r2SCAN gives v_Ni^{0} (site 3 of 5) in FeNi14Si [P4/mmm] (32 atoms/cell) a density of states within about 0.4 eV of the Fermi level of 0.946 states/eV per atom, a spin polarisation near the Fermi level of -62.96 %, a net spin moment of the cell of 23.07 μB and a largest spin moment on one atom of 3.146 μB. SOGGA11 predicts that BaSr2Cu [R3m] has a density of states within about 0.4 eV of the Fermi level of 1.117 states/eV per atom.